DFT results

When W (bcc) sigma-5 (210)[001] symmetric tilt boundary containing Cu (solute swapped for a W atom 0.3 Å from the plane of the boundary, one per 0.90 nm² of boundary area) is calculated with r2SCAN meta-GGA (remark: this method missed its lab check), the solute segregation energy, referenced to a substitutional site in bulk W (negative values favour segregation) is -1.68 eV.
When Cu-segregated W(001)/TiN(001) coincidence interface (most open W site, solute density 1/0.80 nm⁻², coincidence cell 8:9, twist 45°, ε(TiN) = -0.2%, -0.2%) is calculated with r2SCAN meta-GGA (remark: not checked against measurements; an idealized interface, with no sites tried inside the TiN), the solute segregation energy, referenced to a substitutional site in bulk W (negative values favour segregation) is -0.23 eV.